Relaxed structures from a DFT study of a Ga dangling bond (backed by three As) near the interface of Al2O3 on In0.5Ga0.5As(110)

They can include metastable forms and reference structures, such as a clean host or a free molecule. Learned potentials proposed many of the starting structures, and made any amorphous part.

A reaction's end (Al60As54Ga30H5In24O90, charge +1), relaxed in r2SCAN:
263
Lattice="11.849 0 0 0 12.4576 0 0.4713 -0.3127 30.4117" pbc="T T T"
As 1.585 4.036 0.167
As 1.573 8.149 0.205
As 7.36 8.221 0.165
As 7.828 4.097 0.413
As 1.544 12.323 0.358
Ga 3.034 6.1 0.496
Ga 9.084 1.868 0.629
Ga 8.897 6.415 0.66
Ga 8.919 10.016 0.717
As 7.715 12.255 0.79
Ga 2.646 1.985 0.908
Ga 2.677 10.209 0.857
H 8.49 12.271 2.091
In 0.171 4.06 2.381
In 6.031 8.135 2.447
In 6.077 4.083 2.462
In 0.225 8.149 2.455
In 0.108 12.273 2.546
As 4.402 2.04 2.614
As 4.399 6.088 2.574
As 10.393 6.133 2.584
As 4.371 10.173 2.624
As 10.443 1.959 2.653
As 10.39 10.165 2.664
In 5.797 12.326 2.679
As 1.649 4.039 4.591
As 7.599 4.019 4.612
Ga 8.971 6.101 4.644
As 1.701 8.138 4.627
As 7.568 8.151 4.596
As 1.69 12.316 4.65
Ga 8.938 1.935 4.66
Ga 3.018 1.975 4.699
Ga 3.086 6.072 4.659
Ga 3.03 10.225 4.712
Ga 8.925 10.223 4.665
As 7.543 12.315 4.668
As 10.303 1.924 6.738
In 6.005 4.003 6.712
In 11.9 4.005 6.673
As 4.396 6.066 6.746
As 10.304 6.079 6.729
In 5.99 8.142 6.701
In 11.901 8.152 6.662
As 10.305 10.236 6.712
In 11.907 12.313 6.697
As 4.379 1.943 6.771
As 4.402 10.228 6.761
In 5.978 12.323 6.771
Ga 2.981 1.942 8.826
Ga 8.949 1.925 8.829
As 1.608 4.004 8.797
As 7.586 3.992 8.816
Ga 2.993 6.07 8.781
Ga 8.944 6.073 8.808
As 1.627 8.148 8.762
As 7.585 8.147 8.792
Ga 2.997 10.221 8.799
Ga 8.937 10.232 8.771
As 1.638 12.306 8.79
As 7.58 12.312 8.839
As 4.388 6.051 10.823
In 11.875 8.144 10.836
As 4.398 10.211 10.841
As 10.267 10.226 10.846
As 4.346 1.93 10.906
As 10.27 1.918 10.949
In 5.976 3.973 10.889
In 11.883 3.988 10.905
As 10.27 6.059 10.913
In 5.975 8.128 10.864
In 5.941 12.323 10.886
In 11.88 12.302 10.855
Ga 8.8 10.248 12.837
Ga 3.052 6.065 12.877
As 1.687 8.134 12.869
Ga 3.092 10.188 12.921
As 1.739 12.269 12.874
As 7.452 -0.134 13.02
Ga 3.029 1.935 13.011
Ga 8.867 1.906 13.024
As 1.668 4.005 12.978
Ga 8.837 6.029 12.951
As 7.501 8.124 12.999
As 7.46 3.965 13.062
In 11.782 8.124 14.789
As 10.246 10.202 14.78
In 11.839 12.263 14.759
As 10.388 1.911 15.034
In 11.914 4.015 15.045
As 10.245 6.034 14.973
As 4.285 6.081 15.021
As 4.398 10.224 15.048
In 5.953 8.121 15.145
As 4.304 1.9 15.205
In 5.894 3.997 15.23
In 6.07 -0.128 15.293
Ga 2.492 6.342 16.706
Ga 2.689 9.895 16.785
Ga 8.961 10.189 16.845
As 7.89 3.801 17.018
As 1.548 12.168 16.962
Ga 2.676 2.039 17.08
Ga 8.943 6.034 17.074
As 0.986 8.178 17.097
As 7.82 -0.148 17.29
As 1.339 4.186 17.35
As 7.567 8.12 17.292
Ga 9.572 1.672 17.374
H 3.429 9.587 18.198
O 10.434 10.11 18.216
O 3.511 6.699 18.273
H 7.24 3.838 18.391
Al 11.507 11.516 18.475
O 10.517 2.854 18.581
H 6.293 12.082 18.626
O 10.611 0.475 18.861
O 3.378 1.568 18.864
O 9.952 5.719 18.909
O 5.043 4.217 19.068
Al 11.203 4.444 19.064
Al 2.24 0.166 19.352
Al 3.856 5.431 19.42
Al 3.87 8.038 19.392
O 5.612 12.214 19.373
O 5.222 9.147 19.489
Al 7.046 8.73 19.739
Al 10.199 9.211 19.698
O 0.846 11.187 19.743
Al 4.126 2.801 19.925
O 8.862 8.107 19.919
Al 11.14 1.804 19.978
O 2.879 4.162 20.203
O 7.218 10.418 20.205
O 1.127 1.365 20.27
O 6.039 2.453 20.343
Al 6.338 4.195 20.308
Al 9.018 6.379 20.28
Al 5.095 10.737 20.275
O 3.3 11.34 20.261
O 4.581 6.71 20.424
O 2.396 8.466 20.364
O 7.399 5.63 20.471
O 0.894 5.844 20.477
Al 6.365 0.791 20.586
Al 1.991 10.183 20.573
O 11.154 3.714 20.726
O 11.508 8.602 20.714
O 10.02 10.586 20.86
Al 0.995 7.479 20.995
O 8.036 0.501 21.074
Al 8.416 11.204 21.167
Al 1.769 4.686 21.471
O 6.793 8.069 21.458
O 10.511 1.246 21.629
O 3.692 2.173 21.602
Al 5.944 6.492 21.558
Al 1.989 1.836 21.737
O 5.498 4.663 21.813
O 9.936 6.127 21.837
O 5.361 0.368 21.926
Al 11.271 10.025 22.03
O 5.102 10.252 22.044
Al 10.384 4.376 22.168
O 1.269 10.055 22.184
Al 8.758 1.566 22.306
O 1.292 3.248 22.464
O 8.957 3.365 22.565
Al 6.595 9.404 22.623
O 7.906 10.625 22.737
O 2.721 5.458 22.757
O 0.704 7.205 22.797
O 1.497 0.547 22.879
Al 11.511 0.525 22.905
Al 5.049 1.994 22.867
Al 10.755 7.253 23.051
Al 4.79 11.648 23.123
O 6.843 2.161 23.188
O 5.239 6.675 23.156
Al 4.458 5.064 23.322
O 10.529 8.97 23.254
O 11.089 11.36 23.306
O 11.339 4.553 23.643
Al 1.999 9.691 23.733
O 9.009 0.596 23.817
O 2.967 8.241 23.902
O 4.511 3.41 24.007
Al 7.728 3.482 23.963
Al 2.078 6.648 23.963
O 4.222 0.775 24.074
O 3.233 10.964 24.108
O 11.383 1.715 24.209
Al 0.668 3.127 24.198
O 6.182 8.792 24.226
O 6.164 11.665 24.202
Al 7.933 11.626 24.317
Al 2.442 0.587 24.411
Al 4.614 7.703 24.425
O 6.927 4.801 24.648
O 10.202 6.761 24.64
Al 10.743 10.162 24.651
O 2.198 2.285 24.867
O 3.705 6.048 24.933
O 0.755 9.807 24.951
Al 9.855 1.554 25.068
O 8.918 10.377 25.092
O 8.892 3.019 25.278
Al 11.334 5.394 25.254
O 1.005 6.434 25.431
Al 5.71 0.279 25.542
Al 3.802 2.816 25.515
O 12.182 3.867 25.799
Al 6.608 8.54 25.938
Al 3.277 10.977 25.944
O 2.164 -0.119 26.017
O 7.483 0.226 25.951
O 7.588 7.041 26.071
Al 9.342 7.052 26.176
O 4.878 8.2 26.175
Al 6.902 5.353 26.286
O 4.974 1.717 26.362
O 4.876 11.366 26.407
O 10.822 10.288 26.459
O 3.072 3.987 26.702
Al 3.856 5.618 26.662
O 10.152 1.453 26.77
O 10.284 5.665 26.755
Al 0.687 9.924 26.816
O 2.546 9.686 26.86
Al 9.028 10.091 26.873
O 7.152 9.823 27.021
Al 9.01 3.069 27.094
O 5.443 5.445 27.118
Al 1.392 3.674 27.211
Al 1.245 6.81 27.19
O 9.481 8.358 27.346
O 7.8 4.344 27.457
O 2.962 6.948 27.475
O 12.194 8.259 27.621
Al 3.779 8.549 27.561
Al 7.877 0.307 27.681
Al 1.805 0.355 27.783
O 0.977 1.989 27.759
Al 5.761 10.687 27.83
O 0.56 11.492 27.941
O 0.8 5.242 27.954
O 9.099 11.51 27.993
O 8.027 1.981 28.131
Al 4.946 1.256 28.175
Al 11.117 1.865 28.192
O 6.246 -0.12 28.345
O 10.417 3.499 28.27
O 3.393 0.58 28.361
Al 10.906 5.192 28.35
O 4.733 9.543 28.593
Al 10.712 8.235 28.666
Al 7.001 3.345 28.805
Al 10.771 11.49 28.772
O 5.463 2.648 29.008
O 10.551 6.573 29.371
O 10.719 0.73 29.457
O 10.608 9.824 29.491
H 4.563 5.798 29.75

A reaction's end (Al60As54Ga30H5In24O90, charge +1), relaxed in r2SCAN:
263
Lattice="11.849 0 0 0 12.4576 0 0.4713 -0.3127 30.4117" pbc="T T T"
As 1.628 4.084 0.138
As 1.599 8.188 0.183
As 7.345 8.233 0.171
As 1.588 12.386 0.327
As 7.826 4.104 0.406
Ga 3.069 6.149 0.477
Ga 9.072 1.867 0.629
Ga 8.884 6.426 0.652
Ga 8.913 10.013 0.72
Ga 2.708 10.253 0.807
As 7.713 12.258 0.793
Ga 2.709 2.046 0.878
H 8.506 12.27 2.084
In 0.198 4.093 2.346
In 0.25 8.182 2.432
In 6.103 4.122 2.462
In 6.04 8.174 2.454
In 0.137 12.311 2.509
As 10.468 1.992 2.627
As 4.435 2.08 2.611
As 4.421 6.123 2.565
As 10.415 6.163 2.558
As 4.386 10.217 2.596
As 10.418 10.199 2.642
In 5.819 12.361 2.682
Ga 8.978 1.979 4.638
As 1.677 4.079 4.565
As 7.64 4.065 4.602
Ga 3.111 6.112 4.643
Ga 9.013 6.144 4.627
As 1.727 8.177 4.609
As 7.611 8.197 4.58
As 1.718 12.359 4.62
Ga 3.048 2.018 4.684
Ga 3.053 10.266 4.681
Ga 8.968 10.27 4.651
As 7.582 12.359 4.657
As 4.425 1.992 6.75
As 10.347 1.975 6.712
In 6.049 4.054 6.698
In 11.944 4.054 6.653
As 4.439 6.116 6.722
As 10.349 6.128 6.715
In 6.036 8.19 6.679
In 11.943 8.202 6.654
As 4.447 10.276 6.718
As 10.352 10.288 6.699
In 0.103 12.366 6.676
In 6.023 12.372 6.759
As 7.634 -0.09 8.821
Ga 3.045 2 8.81
Ga 8.999 1.983 8.799
As 1.67 4.061 8.768
As 7.634 4.05 8.801
Ga 3.048 6.128 8.758
Ga 8.997 6.128 8.795
As 1.681 8.205 8.75
As 7.641 8.202 8.765
Ga 3.051 10.277 8.752
Ga 8.991 10.288 8.76
As 1.699 12.364 8.763
In 11.941 -0.092 10.823
As 4.441 6.12 10.805
In 6.045 8.182 10.838
In 11.939 8.208 10.832
As 4.474 10.274 10.777
As 10.333 10.287 10.834
In 6.015 -0.068 10.879
As 4.418 1.993 10.895
As 10.34 1.986 10.9
In 6.042 4.05 10.887
In 11.95 4.052 10.871
As 10.34 6.123 10.899
Ga 3.148 10.254 12.825
Ga 8.894 10.305 12.842
As 1.78 -0.13 12.861
As 1.738 4.057 12.94
Ga 3.102 6.122 12.854
As 1.738 8.204 12.885
As 7.565 -0.055 12.986
Ga 3.094 1.986 12.993
Ga 8.955 1.997 12.972
As 7.561 4.061 13.042
Ga 8.959 6.126 12.969
As 7.581 8.192 12.967
In 11.809 -0.118 14.692
In 11.882 8.272 14.87
As 10.245 10.272 14.86
As 4.59 10.365 14.88
As 10.427 2.017 15
In 12.02 4.067 15.022
As 4.371 6.122 14.975
As 10.396 6.124 15.014
In 6.014 8.155 15.091
As 4.377 1.948 15.178
In 5.983 4.033 15.195
In 6.257 0.025 15.288
Ga 2.698 10.2 16.338
Ga 2.646 6.395 16.695
As 1.497 -0.166 16.936
As 7.938 3.805 17.006
Ga 8.901 10.266 16.955
Ga 2.76 2.08 17.068
Ga 9.014 6.009 17.062
As 1.338 8.413 17.14
As 7.595 8.062 17.21
As 1.446 4.254 17.322
As 7.792 -0.026 17.43
Ga 9.629 1.693 17.36
H 4.512 11.538 17.784
H 5.21 11.72 17.991
O 10.408 10.057 18.234
H 7.212 3.928 18.331
O 3.586 6.663 18.332
O 10.749 2.831 18.494
Al 11.423 11.46 18.53
O 10.598 0.462 18.893
O 3.416 1.495 18.876
O 9.978 5.583 18.873
O 5.057 4.122 19.134
Al 11.323 4.441 19.098
Al 2.197 0.15 19.33
Al 3.874 5.339 19.434
O 5.153 9.124 19.483
Al 3.897 7.902 19.563
Al 7.123 8.551 19.644
O 8.084 10.008 19.645
O 0.849 11.214 19.706
Al 9.829 9.303 19.768
O 8.86 7.805 19.911
Al 11.203 1.788 19.954
Al 4.106 2.725 19.977
O 6.296 11.614 20.107
O 2.83 4.124 20.193
O 3.246 11.27 20.169
O 1.164 1.368 20.263
Al 9.043 6.154 20.275
O 2.338 8.408 20.339
O 5.973 2.317 20.386
Al 6.315 4.052 20.413
O 0.78 5.776 20.413
Al 4.912 10.649 20.368
O 7.396 5.473 20.547
O 4.58 6.585 20.513
Al 1.899 10.128 20.543
O 11.088 3.64 20.736
O 11.382 8.635 20.665
Al 6.354 0.701 20.842
Al 0.831 7.452 20.922
O 10.005 10.726 20.932
Al 8.222 11.218 20.889
O 8.092 0.564 21.126
O 6.717 8.057 21.397
Al 1.719 4.663 21.462
O 10.674 1.195 21.646
Al 5.981 6.397 21.61
O 3.622 2.223 21.668
Al 1.944 1.831 21.776
O 5.471 4.574 21.886
O 9.911 6 21.861
O 5.148 0.384 22.045
Al 11.194 10.009 22.008
O 4.946 10.159 22.11
Al 10.337 4.27 22.212
O 1.224 10.03 22.166
Al 9.011 1.46 22.267
O 1.229 3.241 22.494
O 7.733 10.61 22.52
O 8.909 3.227 22.581
Al 6.489 9.341 22.618
O 2.673 5.462 22.719
O 0.623 7.142 22.734
O 1.518 0.523 22.917
Al 11.564 0.444 22.97
Al 4.91 1.989 22.988
Al 10.68 7.205 23.031
O 5.23 6.626 23.184
O 10.466 8.925 23.227
Al 4.703 11.592 23.197
Al 4.383 5.04 23.339
O 6.632 2.088 23.408
O 11.111 11.304 23.364
O 11.262 4.469 23.692
Al 1.945 9.668 23.73
O 9.005 0.525 23.794
Al 2.003 6.634 23.931
O 2.912 8.212 23.86
Al 7.664 3.352 24.001
O 4.378 3.425 24.079
O 3.17 10.934 24.149
O 4.162 0.751 24.225
O 6.134 8.747 24.224
O 6.126 11.611 24.205
Al 7.888 11.561 24.178
O 11.35 1.643 24.258
Al 0.606 3.086 24.253
Al 4.548 7.67 24.422
Al 2.388 0.576 24.493
O 6.976 4.765 24.631
O 10.147 6.725 24.63
Al 10.703 10.094 24.633
O 2.131 2.263 24.936
O 3.621 6.038 24.918
O 0.705 9.705 24.954
O 8.851 10.323 25.007
Al 9.802 1.452 25.106
O 8.86 2.931 25.299
Al 11.269 5.358 25.268
O 0.938 6.409 25.41
Al 5.699 0.314 25.511
Al 3.747 2.796 25.595
O 12.123 3.842 25.846
O 7.469 0.225 25.934
Al 6.548 8.504 25.938
Al 3.239 10.973 25.987
O 2.076 -0.165 26.065
O 7.527 7.011 26.075
Al 9.279 7.029 26.156
O 4.813 8.18 26.169
Al 6.868 5.306 26.263
O 4.982 1.742 26.409
O 10.761 10.291 26.423
O 4.846 11.385 26.401
Al 3.792 5.605 26.647
O 10.115 1.39 26.806
O 3.008 3.982 26.75
O 10.212 5.645 26.755
Al 0.63 9.91 26.809
Al 8.964 10.086 26.814
O 2.495 9.674 26.879
O 7.103 9.803 26.991
Al 8.965 3.03 27.102
O 5.388 5.401 27.055
Al 1.184 6.799 27.171
Al 1.334 3.66 27.263
O 9.428 8.353 27.305
O 7.747 4.303 27.46
O 2.902 6.932 27.465
O 12.132 8.245 27.61
Al 3.724 8.533 27.567
Al 7.841 0.286 27.665
Al 1.754 0.318 27.849
O 0.936 1.966 27.809
Al 5.727 10.68 27.806
O 0.733 5.247 27.963
O 0.495 11.453 27.964
O 9.046 11.473 27.977
Al 4.934 1.23 28.188
Al 11.074 1.837 28.21
O 7.995 1.95 28.157
O 3.372 0.563 28.335
O 10.376 3.475 28.272
Al 10.84 5.179 28.346
O 6.224 -0.146 28.354
Al 10.641 8.226 28.638
O 4.697 9.536 28.577
Al 6.967 3.311 28.824
Al 10.703 11.466 28.767
O 5.439 2.601 29.077
O 10.493 6.569 29.358
O 10.676 0.701 29.475
O 10.56 9.801 29.485
H 4.609 5.852 29.739

A reaction's end (Al60As54Ga30H5In24O90, charge +1), relaxed in r2SCAN:
263
Lattice="11.849 0 0 0 12.4576 0 0.4713 -0.3127 30.4117" pbc="T T T"
As 1.661 4.132 0.122
As 1.628 8.238 0.17
As 7.349 8.264 0.178
As 1.641 12.45 0.296
As 7.811 4.146 0.434
Ga 3.097 6.2 0.472
Ga 9.06 1.903 0.655
Ga 8.885 6.459 0.669
Ga 8.925 10.027 0.735
Ga 2.777 2.108 0.848
Ga 2.737 10.303 0.793
As 7.719 12.281 0.798
H 8.531 12.295 2.077
In 0.226 4.13 2.333
In 0.277 8.221 2.422
In 6.117 4.169 2.497
In 6.052 8.213 2.463
In 0.171 12.36 2.479
As 10.49 2.032 2.625
As 4.46 2.12 2.618
As 4.433 6.165 2.571
As 10.441 6.2 2.553
As 10.45 10.243 2.636
As 4.402 10.26 2.595
In 5.842 12.398 2.692
Ga 9.009 2.015 4.643
As 1.697 4.115 4.559
As 7.673 4.103 4.614
Ga 3.127 6.15 4.646
Ga 9.044 6.182 4.628
As 1.746 8.215 4.606
As 7.642 8.237 4.575
Ga 9.001 10.31 4.65
As 1.735 12.395 4.61
Ga 3.066 2.052 4.682
Ga 3.072 10.304 4.678
As 7.612 12.397 4.66
In 0.132 -0.058 6.679
As 4.453 2.024 6.743
As 10.376 2.007 6.715
In 0.122 4.087 6.652
In 6.076 4.086 6.704
As 4.468 6.151 6.716
As 10.378 6.162 6.715
In 0.12 8.238 6.656
In 6.066 8.225 6.674
As 4.475 10.311 6.71
As 10.38 10.323 6.7
In 6.052 -0.053 6.761
As 1.717 8.238 8.745
Ga 3.085 10.31 8.745
As 1.728 -0.064 8.768
As 7.663 -0.06 8.825
Ga 3.077 2.025 8.806
Ga 9.029 2.011 8.8
As 1.705 4.089 8.761
As 7.664 4.079 8.801
Ga 3.079 6.159 8.752
Ga 9.026 6.159 8.794
As 7.67 8.234 8.76
Ga 9.022 10.32 8.761
In 11.985 -0.066 10.845
As 4.47 6.145 10.797
In 6.07 8.211 10.83
In 11.98 8.239 10.829
As 4.499 10.304 10.774
As 10.373 10.316 10.828
In 6.048 -0.043 10.887
As 4.446 2.014 10.892
As 10.381 2.01 10.891
In 6.068 4.074 10.882
In 11.991 4.074 10.867
As 10.39 6.151 10.884
Ga 3.128 6.141 12.844
Ga 3.166 10.295 12.819
Ga 8.935 10.331 12.833
As 1.778 -0.106 12.913
As 1.773 4.07 12.938
As 1.771 8.228 12.887
As 7.63 8.213 12.942
As 7.612 -0.031 12.987
Ga 3.13 1.992 12.996
Ga 9.003 2.018 12.961
As 7.626 4.094 13.009
Ga 9.015 6.156 12.952
In 11.845 -0.117 14.822
As 4.644 10.386 14.844
In 11.925 8.288 14.885
As 10.275 10.275 14.858
As 10.456 2.037 14.998
In 12.065 4.074 15.029
As 4.404 6.135 14.955
As 10.438 6.135 15.016
In 6.033 8.168 15.032
As 4.471 1.993 15.145
In 6.044 4.067 15.132
In 6.292 0.038 15.279
Ga 2.765 10.289 16.32
Ga 2.654 6.409 16.656
As 1.62 -0.079 16.92
Ga 8.929 10.255 16.923
Ga 2.842 2.052 17.018
As 7.94 3.812 17.011
Ga 9.03 6.005 17.041
As 1.416 8.477 17.125
As 7.585 8.051 17.168
Ga 9.637 1.752 17.346
As 1.507 4.254 17.314
As 7.834 -0.026 17.429
H 4.494 11.586 17.83
H 5.232 11.634 17.955
H 7.162 3.965 18.304
O 3.563 6.616 18.321
O 10.33 9.98 18.289
O 10.853 2.828 18.475
O 3.379 1.447 18.906
O 9.975 5.546 18.88
O 10.473 0.495 19.02
O 4.974 4.045 19.149
Al 11.346 4.447 19.142
Al 10.958 11.342 19.216
Al 2.089 0.129 19.301
Al 3.783 5.266 19.407
O 5.089 9.062 19.496
Al 3.832 7.833 19.566
Al 7.027 8.441 19.597
Al 9.729 9.092 19.725
O 8.039 9.87 19.67
O 0.772 11.183 19.732
O 8.746 7.655 19.893
Al 11.164 1.823 19.989
Al 4.01 2.67 20.012
O 6.268 11.541 20.112
O 2.762 4.073 20.242
O 3.19 11.215 20.152
O 1.1 1.348 20.287
Al 8.984 6.02 20.273
O 2.26 8.332 20.336
O 5.92 2.276 20.437
Al 6.234 3.995 20.412
O 0.681 5.67 20.412
Al 4.848 10.597 20.367
O 7.33 5.379 20.544
O 4.502 6.499 20.515
Al 1.853 10.076 20.517
O 11.282 8.535 20.653
Al 6.302 0.656 20.803
O 10.915 3.592 20.768
O 10.056 10.735 20.765
Al 8.083 11.177 20.78
Al 0.761 7.366 20.913
O 8.036 0.507 21.125
O 6.638 7.959 21.355
Al 1.651 4.595 21.515
Al 5.911 6.314 21.602
O 10.658 1.166 21.696
O 3.53 2.132 21.692
Al 1.841 1.77 21.823
O 5.422 4.494 21.919
O 9.806 5.919 21.892
Al 11.167 9.938 21.98
O 5.191 0.376 22.086
O 1.182 9.953 22.148
O 4.943 10.155 22.119
Al 9.001 1.389 22.251
Al 10.185 4.185 22.275
O 7.745 10.456 22.403
O 1.119 3.187 22.541
O 8.723 3.122 22.623
Al 6.435 9.236 22.557
O 2.614 5.429 22.727
O 0.549 7.053 22.715
O 1.402 0.478 22.978
Al 4.796 1.947 23.021
Al 10.61 7.131 23.028
Al 11.453 0.401 23.078
O 5.183 6.588 23.175
O 10.404 8.86 23.173
O 11.021 11.219 23.303
Al 4.729 11.577 23.266
Al 4.318 5.015 23.358
O 8.928 0.41 23.725
O 11.113 4.374 23.75
Al 1.949 9.646 23.723
O 2.875 8.162 23.829
O 6.43 1.932 23.892
Al 1.95 6.602 23.932
Al 7.941 11.359 23.965
Al 7.566 3.274 24.128
O 4.258 3.398 24.06
O 4.069 0.711 24.184
O 6.124 8.719 24.188
O 3.193 10.869 24.154
O 6.24 11.661 24.192
Al 0.449 2.981 24.333
O 11.163 1.543 24.383
Al 4.511 7.639 24.415
Al 2.323 0.553 24.514
O 10.112 6.705 24.649
Al 10.697 10.012 24.604
O 6.892 4.733 24.659
O 3.589 6.012 24.921
O 0.676 9.654 24.913
O 2.047 2.227 24.976
O 8.844 10.238 24.962
Al 9.483 1.255 25.248
Al 5.977 0.625 25.302
Al 11.22 5.323 25.294
O 8.797 2.896 25.361
O 0.893 6.385 25.404
Al 3.681 2.78 25.603
O 12.076 3.827 25.891
Al 6.54 8.501 25.911
O 7.707 0.436 25.97
Al 3.313 11.02 25.996
O 2.031 -0.219 26.06
O 7.508 7.001 26.078
O 4.804 8.174 26.134
Al 9.257 7.023 26.183
Al 6.834 5.301 26.292
O 4.927 11.47 26.311
O 5.013 1.799 26.353
O 10.757 10.312 26.372
Al 3.766 5.6 26.659
O 2.977 3.978 26.758
O 10.178 5.635 26.785
O 2.505 9.699 26.834
Al 0.637 9.939 26.776
Al 8.97 10.089 26.797
O 10.071 1.401 26.895
O 7.121 9.813 26.933
O 5.359 5.43 27.088
Al 8.971 3.043 27.166
Al 1.167 6.813 27.156
Al 1.311 3.661 27.295
O 9.435 8.364 27.305
O 2.886 6.954 27.442
O 7.72 4.304 27.488
Al 3.721 8.557 27.532
O 12.132 8.271 27.59
Al 7.913 0.33 27.741
Al 5.747 10.731 27.705
O 0.933 1.958 27.836
Al 1.745 0.302 27.854
O 0.726 5.271 27.967
O 0.481 11.441 27.974
O 9.066 11.455 27.991
Al 4.956 1.211 28.102
O 3.392 0.539 28.237
O 6.272 -0.127 28.311
Al 11.074 1.841 28.255
O 8.018 1.985 28.276
O 10.392 3.492 28.328
Al 10.841 5.197 28.374
O 4.719 9.585 28.491
Al 10.654 8.245 28.639
Al 10.711 11.47 28.806
Al 6.935 3.321 28.864
O 5.412 2.573 29.049
O 10.502 6.598 29.37
O 10.687 0.698 29.518
O 10.576 9.803 29.507
H 4.646 5.898 29.744
